Simulation summary

rhombohedral KNbO3 (space group R3m), +4.5% uniaxial strain along [11-20]; PET-MAD-S 1.6 (machine-learned potential); strain energy per atom 7.944 meV/atom; stress along the uniaxial loading direction (positive for tension) 4.896 GPa
ordered Hg$_{0.5}$Zn$_{0.5}$S (space group Pna2$_1$), under biaxial strain of +2% in the (001) plane, other dimensions fixed; r²SCAN; strain energy per atom 8.334 meV/atom; mean in-plane stress σ$_∥$ (positive = tensile) 2.845 GPa
Ga3AlP2As2 (space group P3m1), +0.8% uniaxial strain along [1-100]; optB88-vdW; strain energy per atom 0.486 meV/atom; stress along the uniaxial loading direction (positive for tension) 0.946 GPa
Ruddlesden-Popper Ba2ZrO4 (space group I4/mmm), -4.5% biaxial strain in the (001) plane; rigid-ion Morse (force field); strain energy per atom 77.54 meV/atom; mean in-plane stress σ$_∥$ (positive = tensile) -18.30 GPa